Simulation summary

Na2LiBa4AgTe4F4 (P222), (112) surface
functional: r²SCAN
E_surf: 0.37 J/m^2

ordered W0.5Mo0.5O3(10-2) surface (P21)
functional: r²SCAN+U
E_surf: 0.43 J/m^2

Pd3PtInAl(010) surface (Pmn21)
functional: r²SCAN+rVV10
E_surf: 1.79 J/m^2

ZrRe2 (R-3m), (11-20) surface
functional: r²SCAN
E_surf: 2.98 J/m^2

Nd4Cu3Sb8(001) surface (P-42m)
functional: r²SCAN
E_surf: 0.83 J/m^2

TbOs2P(001) surface (P21/c)
functional: r²SCAN
E_surf: 1.65 J/m^2

Ba2BiVO6 (Cmc21), (130) surface
functional: r²SCAN
E_surf: 0.42 J/m^2

CsCdAlTe3 (C2221), (100) surface
functional: r²SCAN+rVV10
E_surf: 0.23 J/m^2